Calculated properties

K2TlGaF6 [R-3], O substituting for F, 1 in 18
functional: DFT-r2SCAN
total magnetization of the cell: 1 μ_B
maximum site-projected spin moment: 0.457 μ_B

(100) orthorhombic BaLaSi₂ surface [Cmcm, orthorhombic], 6.8 Å film
functional: r2SCAN+rVV10
near-Fermi-level density of states (DOS, window half-width ≈ 0.2 eV): 0.822 states/eV per atom